Within HISS, an atomically thin sheet of ordered TaWS3.5Se0.5 (Cm, no. 8) (2-layer stack) (remark: doubtful) is found to have an electron affinity of 5.82 eV. Within r2SCAN+SOC, a neutral C vacancy in Ti4AuGaC2 (P-6m2, no. 187) (32-site supercell) (remark: doubtful: the average over energy may be far from the value at the Fermi level itself, and can even change the other way) is found to have an average DOS within approximately ±0.4 eV of the Fermi level of 0.599 states/eV per atom.